Calculated properties

Q: What does DD-PBE0 on HSE06 geometries give for interstitial O (O_{i}) in A-type lanthanum oxide (charge -1, spin 1/2, about C2h symmetry, nucleus: La with 7 O at 2.35 to 2.72 Å, 4.82 Å from the atom with the most spin, mean of 2 alike) (remark: this charge is never the stable one; the isotropic part lacks core polarization)?
A: The ¹³⁹La Fermi contact hyperfine coupling is 38.7 MHz and the anisotropic ¹³⁹La hyperfine coupling constant b (A∥ = a + 2b) is 7.10 MHz.